lepidocrocite (FeO₂H) (#63); r²SCAN+U+rVV10; E_f -1.43 eV atom⁻¹; vs experimental value: formation enthalpy = -552 kJ/mol (lepidocrocite (γ))
Co₃Ga₂Sn₂ (#71), double counting: fixed, bands: pbesol, kelvin: 300; PBEsol+DMFT at 300 K with a fixed double counting; DMFT magnetic-ion character of the band-edge states (lesser of the two edge values, 0 if there is no gap or a broad band defines it) 0.00 %
Fe₅Al₃B₂(110) slab (#127); DFT-r2SCAN; E_vac − EF 3.98 eV
Nb₅Ga₃H (#140), no spin; DFT-r2SCAN; D_calc 8.16 g/cm^3; energy of cohesion 5.23 eV atom⁻¹; DOS at the Fermi level 0.384 per eV per atom
K₂SiAs₂ (#72); DFT-HSE06; calculated smallest direct band-gap energy Eg,dir 2.09 eV
Ba₃Ti₄O₉ (#5); r²SCAN+U; shear modulus of elasticity 61 GPa; modulus of elasticity 158 GPa
Y₂TiWO₈ (#82); G0W0 from r²SCAN, before the exciton; calculated QP gap Eg (G₀W₀, no e–h interaction) 5.03 eV
rocksalt PaN; DFT-r2SCAN; V/N 15.1 Å³/atom